- A15 Nb3Si: r²SCAN+SOC density of states within about 0.4 eV of the Fermi level 1.027 states/eV per atom
- tetragonal HfNi2Si2 (space group I4/mmm), Mn on the Ni site, 1/10 substitution: DFT-HSE06 density of states within about 0.4 eV of the Fermi level 0.344 states/eV per atom
- rhombohedral TaNbMo2C3 (space group R3m), neutral C vacancy (next to 3 Mo and 3 Nb), 28-atom simulation cell: DFT-r2SCAN density of states within about 0.4 eV of the Fermi level 0.411 states/eV per atom
- cubic Zr6GaBi (space group Pm-3), Y on the Zr site, 1/24 substitution: DFT-r2SCAN density of states within about 0.4 eV of the Fermi level 1.123 states/eV per atom
- tetragonal NiCu2Al3 (space group P4/mmm), Au on the Cu site, 1/8 substitution: DFT (LDA) density of states within about 0.4 eV of the Fermi level 0.242 states/eV per atom
- CaRuFeP2 (space group I-4m2), As substituting for P, 1 in 10: DFT-r2SCAN density of states within about 0.4 eV of the Fermi level 0.392 states/eV per atom
- rhombohedral Nb7Pt (space group R-3m): HISS density of states within about 0.4 eV of the Fermi level 0.565 states/eV per atom
- Ta4NbV3C8 (space group Pmm2), neutral Ta vacancy (site 1 of 3), 32-atom cell: DFT-HSE06 density of states within about 0.4 eV of the Fermi level 0.265 states/eV per atom